First-principles data

## orthorhombic Li2NaAsO4 [Pmn21]
r2SCAN results
electron m* (∥ b): 0.52 m_0
c-axis electron effective mass: 0.53 m_0
me* along a: 0.56 m_0

## triclinic C11H18N2O3S2 [P-1]
r²SCAN+rVV10 results
me* at 2° from a: 1.3 m_0
electron effective mass at 4° from the normal to the ac plane: 2.8 m_0

## orthorhombic NaLiTi3O7 (sodium lithium titanium oxide) [Fmmm]
r2SCAN results
me* along a: 1.1 m_0
electron m* (∥ b): 1.8 m_0
c-axis electron effective mass: 13 m_0

## triclinic C15H11NO4S [P-1]
r²SCAN+rVV10 results
me* (3° from [011]): 2.1 m_0
me* (14° from [01−1]): 14 m_0
me* (13° from a*): 29 m_0

## monoclinic Rb2AgS3C3N3 [P21/c]
r2SCAN results
c-axis electron effective mass: 0.74 m_0
electron m* (∥ b): 1.0 m_0
electron effective mass m* parallel to the reciprocal axis a*: 1.5 m_0

## NaTlTiCl6 [P312]
r²SCAN+rVV10 results
ab-plane effective electron mass: 5.6 m_0
c-axis electron effective mass: 2.6 m_0

## rhombohedral Sb2Te2Se [R3m]
r²SCAN+rVV10 results
ab-plane effective electron mass: 0.13 m_0
c-axis electron effective mass: 0.28 m_0

## rhombohedral Ba2EuTaO6 (barium europium tantalum oxide) [R-3]
r2SCAN results
ab-plane effective electron mass: 7.0 m_0
c-axis electron effective mass: 5.8 m_0

## monoclinic C5H10N2O2 [P21/c]
r²SCAN+rVV10 results
electron effective mass at 9° from c*: 2.2 m_0
electron m* (∥ b): 2.2 m_0
me* at 9° from a: 4.7 m_0

## monoclinic InFrP2S7 [C2]
r²SCAN+rVV10 results
electron m* (∥ b): 1.2 m_0
me* at 11° from a: 1.7 m_0
electron effective mass at 11° from c*: 3.3 m_0

## triplite LiCuSO4F
r2SCAN results
electron m* (∥ b): 12 m_0

## triclinic Rb7NaZn2O6 (rubidium sodium zinc oxide) [P-1]
r2SCAN results
me* (11° from [101]): 0.38 m_0
me* (21° from [110]): 0.39 m_0
me* (23° from [1−1−1]): 0.44 m_0

## monoclinic Cs2Hg3I8 (cesium mercury iodide) [Cm]
r²SCAN+rVV10 results
me* (15° from [101]): 0.32 m_0
me* (13° from [10−1]): 0.41 m_0
electron m* (∥ b): 0.55 m_0

## orthorhombic Cs2Li2ZrTe4 (cesium lithium zirconium telluride) [C222]
r²SCAN+rVV10 results
me* along a: 0.77 m_0
c-axis electron effective mass: 1.1 m_0
electron m* (∥ b): 5.8 m_0

## beta-RuP4 [P-1]
r2SCAN results
me* (23° from a*): 0.39 m_0
electron effective mass at 34° from c*: 0.53 m_0
conduction-band effective mass at 20° to the b direction: 0.91 m_0

## orthorhombic TlK2BO3 [Pmmn]
r2SCAN results
electron m* (∥ b): 0.37 m_0
c-axis electron effective mass: 1.5 m_0
me* along a: 1.6 m_0